DFT results

At the r²SCAN level, CuRbO2 in Cmcm shows a magnitude of e²qQ/h at the Cu site of 55.6 MHz, a highest Cu NQR frequency of 28.0 MHz, a zz component of the O electric-field-gradient tensor in its principal axis system of -11.0 ×10²¹ V/m², an EFG asymmetry parameter η at the O site of 0.11, a magnitude of e²qQ/h at the O site of 6.84 MHz and a highest O NQR frequency of 2.05 MHz.